Calculated properties

With r2SCAN+rVV10 with HSE06 band edges, we obtain for a cubic HoRh(100)/orthorhombic SiB3(010) Schottky contact (remark: this method failed a lab check: a barrier's change between two metals on one substrate; 4f levels left out) an electron barrier of 0.596 eV and a hole barrier of 1.59 eV.
With r2SCAN+rVV10, we obtain for the orthorhombic RuGa2(001)/cubic SrF2(111) interface a work of separation of 0.441 J/m², a shortest distance across of 2.50 Å and an interface dipole of 0.956 eV.
Calculations on tetragonal BiOF(001) on top of tetragonal InGaP2(001) [zincblende (100)] with r2SCAN+rVV10 with HSE06 band edges yield a valence offset (film less substrate) of -3.17 eV and a conduction offset (film less substrate) of -0.752 eV.
Calculations on C2/m Y2Si2O7(110) on P21/c TaON(11-1) with r2SCAN+rVV10 yield a work of separation of 1.34 J/m², a shortest distance across of 2.12 Å and an interface dipole of -1.28 eV.
With r2SCAN+rVV10, we obtain for the cubic K2Se(111)/cubic BaO(100) interface a work of separation of 0.276 J/m², a shortest distance across of 2.88 Å and an interface dipole of -0.150 eV.
Calculations on the cubic SrO(100)/cubic BN(100) interface with r2SCAN+rVV10 yield a work of separation of 3.76 J/m², a shortest distance across of 1.46 Å and an interface dipole of -4.75 eV.
Calculations on P-6m2 WN(0001) on P4/mbm KAlF4(102) with r2SCAN+rVV10 with HSE06 band edges (remark: this method failed a lab check: a barrier's change between two metals on one substrate) yield an electron barrier of 2.94 eV and a hole barrier of 6.76 eV.
With r²SCAN, we obtain for AgTi/HfO2 (remark: a learned potential made the glass; this method failed a lab check: effective work function on HfO₂) an effective work function of 3.60 eV.
With r2SCAN+rVV10 with HSE06 band edges, we obtain for monoclinic BaO2H2(10-1) on top of trigonal CaI2(0001) a valence offset (film less substrate) of -0.959 eV and a conduction offset (film less substrate) of 1.24 eV.
Calculations on P4/mmm FeNi(001) on Fm-3m MgS(100) with r2SCAN+rVV10 with HSE06 band edges (remark: this method failed a lab check: a barrier's change between two metals on one substrate) yield an electron barrier of 0.386 eV and a hole barrier of 3.45 eV.
Calculations on the hexagonal Ti2AlN(0001)/cubic MnS(100) interface with r2SCAN+rVV10 (remark: this method failed a lab check: work of separation) yield a work of separation of 2.67 J/m².
Calculations on Pnma YF3(111) on C2/m As2Te3(001) with r2SCAN+rVV10 yield a work of separation of 0.364 J/m², a shortest distance across of 2.83 Å and an interface dipole of 0.410 eV.
Calculations on rhombohedral RbLaSe2(10-14) on top of tetragonal LaOF(001) with r2SCAN+rVV10 with HSE06 band edges yield a valence offset (film less substrate) of 1.48 eV and a conduction offset (film less substrate) of -2.04 eV.
With HSE06 + spin-orbit coupling, we obtain for Ge/Al0.0625Ga0.9375As0.6875P0.125Sb0.1875 on GaAs(110) a hole barrier from the first layer into the second of 0.373 eV, a theoretical first layer's gap of 0.711 eV and a theoretical second layer's gap of 1.23 eV.
Calculations on Pnnm FeP2(101) on Pm-3m SrTiO3(100) with r2SCAN+rVV10 with HSE06 band edges yield a valence offset (film less substrate) of 2.02 eV and a conduction offset (film less substrate) of 0.294 eV.
Calculations on a hexagonal Ru(0001)/orthorhombic InS(010) Schottky contact with r2SCAN+rVV10 with HSE06 band edges (remark: this method failed a lab check: a barrier's change between two metals on one substrate) yield an electron barrier of 0.358 eV and a hole barrier of 1.53 eV.